When Cd3HgO4 in Pmn21 is calculated with MACE-MPA-0 (machine-learned potential), the V/N is 17 Å3/atom.